Computed values

Task: estimate the r2SCAN+rVV10 result for a Pca2_1 Hf₀.₅Zr₀.₅O₂ (010) slab in vacuum (5 cation layers) (bare faces, alternately stacked Hf and Zr planes, polar direction parallel to c) (remark: not checked against measurements; it may have no barrier to the lower form; only metastable).
Answer: mean bond length of oxygen with 4 cation neighbours on the face of higher vacuum level E_vac 2.26 Å and ⟨q_Bader⟩ of O bound to 4 cations at the higher-E_vac surface -1.35 e